At the PBEsol level, HfAgCuIn (F-43m) shows a frequency of the lowest Γ-point optical mode (negative values denote imaginary frequencies) of 120.2 1/cm.
At the PBEsol level, Ag2SiS3 (Cmc2_1) shows a frequency of the lowest Γ-point optical mode (negative values denote imaginary frequencies) of 30.59 1/cm.
At the MACE-MPA-0 (machine-learned potential) level, V2WFe (Fm-3m) shows a frequency of the lowest Γ-point optical mode (negative values denote imaginary frequencies) of 199.5 1/cm.
According to PET-OMAD-S+D3(BJ) (machine-learned potential), In4GaN5 (Imm2) has a frequency of the lowest Γ-point optical mode (negative values denote imaginary frequencies) of 74.33 1/cm.
At the PBEsol level, YTi2Al4 (I4/mmm) shows a frequency of the lowest Γ-point optical mode (negative values denote imaginary frequencies) of 133.5 1/cm.
According to PET-OMAD-S (machine-learned potential), Ru3RhAl4 (I4/mmm) has a frequency of the lowest Γ-point optical mode (negative values denote imaginary frequencies) of 146.3 1/cm.
At the MACE-MPA-0 (machine-learned potential) level, GdScSb (P4/nmm) shows a frequency of the lowest Γ-point optical mode (negative values denote imaginary frequencies) of 53.20 1/cm.
According to PET-OMat-S (machine-learned potential), Zr2CSi (Pmn2_1) (remark: doubtful: it relaxed to a cell whose proportions differ from the given one's by over 8%) has a frequency of the lowest Γ-point optical mode (negative values denote imaginary frequencies) of 100.2 1/cm.
At the PET-OMat-S (machine-learned potential) level, Ca3Ag2Zn (Cmmm) shows a frequency of the lowest Γ-point optical mode (negative values denote imaginary frequencies) of 38.93 1/cm.
At the MACE-MPA-0 (machine-learned potential) level, CoIn2 (I4/mcm) shows a frequency of the lowest Γ-point optical mode (negative values denote imaginary frequencies) of 57.46 1/cm.
At the PBEsol level, TiMoC (R3m) shows a frequency of the lowest Γ-point optical mode (negative values denote imaginary frequencies) of 220.0 1/cm.
At the SevenNet-l3i5 (machine-learned potential) level, Nb5Mo4Ru (P4/mmm) shows a frequency of the lowest Γ-point optical mode (negative values denote imaginary frequencies) of 44.84 1/cm.
At the PET-OMat-S (machine-learned potential) level, Fe3Ni5 (R3m) shows a frequency of the lowest Γ-point optical mode (negative values denote imaginary frequencies) of 20.39 1/cm.
According to PBEsol, ZrPd4Zn5 (P4/mmm) has a frequency of the lowest Γ-point optical mode (negative values denote imaginary frequencies) of 61.92 1/cm.
At the rVV10 level, VNi2Te3 (P21/m) shows a frequency of the lowest Γ-point optical mode (negative values denote imaginary frequencies) of 53.37 1/cm.
According to PBEsol, TaNi4Ga (C2/m) has a frequency of the lowest Γ-point optical mode (negative values denote imaginary frequencies) of 61.23 1/cm.
At the PBEsol level, Ca2AuGa (P4/mmm) shows a frequency of the lowest Γ-point optical mode (negative values denote imaginary frequencies) of 73.50 1/cm.
According to PET-OMat-S (machine-learned potential), B4P2AsSb (R3m) has a frequency of the lowest Γ-point optical mode (negative values denote imaginary frequencies) of 95.49 1/cm.
According to SevenNet-l3i5+D3(BJ) (machine-learned potential), CdSbI (P2_1/m) (remark: doubtful: it relaxed to a cell whose proportions differ from the given one's by over 8%) has a frequency of the lowest Γ-point optical mode (negative values denote imaginary frequencies) of 25.75 1/cm.
According to PET-OMat-S (machine-learned potential), Pt4Pd3Sb (I4/mmm) has a frequency of the lowest Γ-point optical mode (negative values denote imaginary frequencies) of 64.48 1/cm.
According to PBEsol, KZrTe2 (R3m) has a frequency of the lowest Γ-point optical mode (negative values denote imaginary frequencies) of 93.67 1/cm.
According to MACE-MPA-0 (machine-learned potential), half-Heusler ZrNiGe (F-43m) has a frequency of the lowest Γ-point optical mode (negative values denote imaginary frequencies) of 207.0 1/cm.
At the PET-MAD-S 1.6 (machine-learned potential) level, TiRhZn (P-3m1) shows a frequency of the lowest Γ-point optical mode (negative values denote imaginary frequencies) of 93.39 1/cm.
At the PET-OMAD-S (machine-learned potential) level, V2MoPd (P4/mmm) shows a frequency of the lowest Γ-point optical mode (negative values denote imaginary frequencies) of 133.4 1/cm.